Calculated properties

pristine W(110), inhibitor layer of hexafluoroacetylacetone (enol) (bound by Hhfac → C5HO2F6* + ½ H2), 1.48 nm² cell, 0.7 molecules per nm² by r²SCAN+rVV10 → mean length of the O-W bonds to the surface 2.14 Å, mean length of the C-W bonds to the surface 2.33 Å, mean length of the F-W bonds to the surface 2.46 Å, mean Bader charge of a molecule's largest adsorbed fragment -2.22 e, change in the cell's dipole moment from the uninhibited surface (positive if its positive end points outward) -0.09 e Å